## α-cristobalite SiO2(101) with 4.9 Q³ silanols/nm², Cl atom (in C2H5Cl3Mo; bonded to Mo; one of 2 alike) of the adsorbed product of the step O-MoCl4* + BEt3 → O-MoEtCl3* + BEt2Cl (earlier: MoCl5 binds at O-H and loses Cl as HCl), adsorbate coverage of 0.61 per nm²
r2SCAN on r2SCAN+rVV10 geometries results
remark: the product may have lower forms
initial-state Bader charge of Cl (no core hole): -0.51 e
QTAIM charge of Cl in the presence of the core hole, including the hole's charge: 0.09 e
increase in the adsorbate's Bader electron population with the core hole (an overestimate of the charge transfer): 0.16

## bare α-Al2O3(0001), Cl atom (bonded to Zr) of intact adsorbed ZrCl4, coverage 0.73 per nm²
r2SCAN on r2SCAN+rVV10 geometries results
initial-state Bader charge of Cl (no core hole): -0.62 e
QTAIM charge of Cl in the presence of the core hole, including the hole's charge: 0.06 e
increase in the adsorbate's Bader electron population with the core hole (an overestimate of the charge transfer): 0.21